Ti6Al3CN2 in C2/m / r2SCAN / density of states N(E) averaged over approximately E_F ± 0.4 eV 0.455 states/eV per atom
Be2Hg2STe3 in Pmm2 / BLYP+D4 / V/N 26.0 Å^3/atom
AgCuCdSiTe4 in I-4 / PBEsol / G_VRH 18.84 GPa / Young's modulus (Voigt–Reuss–Hill average) 50.46 GPa / elastic constant C11 69.58 GPa / elastic constant C12 44.66 GPa / elastic constant C13 44.49 GPa
In2S2BrI in Cm / PET-OMat-S+D3(BJ) (machine-learned potential) / bulk modulus 19 GPa